Within PET-MAD-S 1.6 (machine-learned potential), GaAl2B2P4N [Imm2, orthorhombic] is found to have a bulk modulus K of 114 GPa. Within HSEsol, the Nb-Au compound Nb3Au [Pm-3n, cubic] is found to have a DOS near EF (about ±0.4 eV) of 1.021 states/eV per atom. Within GFN1-xTB (tight binding), Al5As2P2Sb [Imm2, orthorhombic] is found to have an atomic volume of 22.0 Å³ per atom. Within rev-vdW-DF2, a germanium-for-tin substitution (GeSn) (next to 4 Au and 2 Sb) in AuSn3Sb2 (gold tin antimonide) [I4/mmm, tetragonal] (1 in every 15 substituted) (remark: doubtful: it includes the strain energy of another functional's geometry) is found to have a ΔE_sub of 0.61 eV. Within sX-LDA, a free-standing 2D crystal of Ge3AsP2 [C2/m, monoclinic] (1-layer-thick film) is found to have a computed energy band gap of 2.03 eV. Within mTASK, the (110) surface of MgScHfFe [P4mm] (4.3 Å film) is found to have a DOS near EF (about ±0.2 eV) of 0.839 states/eV per atom. Within HSE06, the (100) surface of Rb2AuCuTe2 (rubidium gold copper telluride) [C2/m, monoclinic] (8.0-Å-thick slab) is found to have an IP of 4.10 eV. Within PET-MAD-S 1.6 (machine-learned potential), a tantalum-for-scandium substitution (TaSc) in Sc-Pt-Ag compound ScPt2Ag [I4/mmm, tetragonal] (1 in every 8 substituted) is found to have a ΔE_sub of 1.45 eV. Within PBEsol, La6Sn3O2 (lanthanum tin oxide) [I4/mmm, tetragonal] is found to have an atomic volume of 28.1 Å³ per atom. Within PBEsol, a silver-for-gold substitution (AgAu) in purple plague (AuAl2) [Fm-3m, cubic] (1 in every 8 substituted) is found to have a DOS near EF (about ±0.4 eV) of 0.294 states/eV per atom. The (110) surface of Ba4P2O [Cmce, orthorhombic] (13.0-Å-thick slab) was studied in r2SCAN, where its surface energy γ equals 0.60 J/m². Within r²SCAN+rVV10, a manganese-for-niobium substitution (MnNb) in diniobium carbide (Nb2C) [P-3m1, trigonal] (1 in every 18 substituted) is found to have a DOS near EF (about ±0.4 eV) of 0.409 states/eV per atom, a spin polarisation near the Fermi level of 1.35 % and a maximum local spin moment of 3.034 μB.